{"formula": "α-cristobalite SiO2(101) with 4.9 single silanols per nm²", "case": "band of the Si-O stretch of OH bonded to Si (mixed with the bend of OH bonded to Si; motion of the slab's own bonds; 6 modes per cell) at the reacting site before the step O-H* + SiMe3(NEt2) → O-SiMe2(NEt2)* + CH4, 1.6 nm² cell", "xc": "PBEsol", "d_avg of the bonds involved in the stretching mode [Å]": 1.641}